Computed values

| Compound | Space group | Case | observed | Theory | Remark | Result |
|---|---|---|---|---|---|---|
| V2NbTaSe10 | Cm, no. 8 | - | - | MACE-MPA-0+D3(BJ) (machine-learned potential) | - | volume 27 Å³ per atom |
| AlGa2In2P5 | R3m, no. 160 | - | - | PET-OMat-S (machine-learned potential) | without LO-TO splitting | highest zone-center phonon 436 cm⁻¹ |
| (010) WVSi4 surface | Cmmm, no. 65 | 3.9 Å film | - | PBE+rVV10L | doubtful: it includes the strain energy of another functional's geometry | surface energy 2.5 J/m² |
| δ-CdI2O6 | - | 2D sheet, 1 layer | - | PBE+D3(BJ) | - | theoretical band gap 3.5 eV |
| Ga2ZnNa6 | C2/m, no. 12 | - | - | PET-OMat-S (machine-learned potential) | doubtful | formation energy 0.0 eV per atom |
| ScLaH4 | R-3m, no. 166 | - | - | PBE | - | lattice constant a 3.672 Å; lattice constant c 18.44 Å; density 4.348 g/cm³; mean distance to the nearest neighbour 2.147 Å; shortest distance between two atoms 2.036 Å |
| HfTiO4 | C2/m | (100) surface, 6.1 Å film | - | B3LYP | - | ionization energy 6.7 eV |
| AlInS3 | Cm, no. 8 | 2D sheet, 3 layers | - | PBE+D3(BJ) | - | hole mass (harmonic mean over directions) 0.513 m_e |
| (101) t-ZrO2 surface | - | 11.8 Å film | ZrO2 (tetragonal, P42/nmc): mean surface energy 0.9 J/m² (nanostructure, surface enthalpy, nanocrystalline samples, area from XRD crystallite size, oxide melt solution calorimetry) | PBEsol | - | surface energy 1.2 J/m² |
| (11-20) SnInPd surface | P3m1, no. 156 | 5.1 Å film | - | PBE | doubtful | density of states within about 0.2 eV of the Fermi level 0.639 states/eV per atom |
| Ge5SiN8 | Pm, no. 6 | Bi_Ge (site 2 of 5), 1 in 10 | - | PBEsol | - | lattice constant a 8.116 Å; lattice constant b 3.105 Å; lattice constant c 7.959 Å; mean distance from the doped site to its 4 nearest neighbours 2.140 Å; change in volume per atom 3.505 % |
| SnGe3I8 | R-3m, no. 166 | - | - | PBE0@PBE | - | theoretical band gap 3.1 eV |
| C54 TiGe2 | Fddd | (100) surface, 4.9 Å film | - | r2SCAN+D3(BJ)-ATM | - | work function 4.7 eV |
| (11-20) TiP-type HfAs surface | P63/mmc, no. 194 | 3.8 Å film | - | PBEsol | - | density of states within about 0.2 eV of the Fermi level 0.526 states/eV per atom |
| (111) Sn2Au surface | Fm-3m, no. 225 | 7.7 Å film | - | LDA | - | work function 4.2 eV |
| Al2AsPO8 | P222, no. 16 | - | - | r2SCAN | - | theoretical widest gap near the Fermi level 4.085 eV; theoretical gap between filled and empty levels 4.085 eV |